Q: What does HSE06@PBE give for ordered ZrS1.8Se0.2 (P3m1) (at the lattice parameters of Sn5S9Se)?
A: The computed E_gap is 1.36 eV.

Task: estimate the PW91 result for Mo2Cu (P-3m1).
Answer: computed E_gap 0.00 eV

Q: What does HSE06@PBE give for zinc blende ZnTe (biaxially strained by -0.5% in the (001) plane)?
A: The computed E_gap is 1.92 eV.
Measurements on unstrained ZnTe (zincblende, F-43m) find a band gap of 2.3 eV.

Q: What does r2SCAN+rVV10 give for PtReSe2Te2 (Pm)?
A: The computed E_gap is 0.00 eV.

Q: What does WC give for CdZn2P2 (P-42m)?
A: The computed E_gap is 0.00 eV.

Task: estimate the HSE06@PBE result for WSeTe (P-6m2).
Answer: computed E_gap 1.17 eV

Q: What does DFT-LDA give for RbOH (P21/m) (biaxially strained by +1.5% in the (010) plane)?
A: The computed E_gap is 3.22 eV.

Q: What does GGA-PBE give for PTaO4 (Cmmm) (under uniaxial strain of +1% in the [010] direction)?
A: The computed E_gap is 0.00 eV.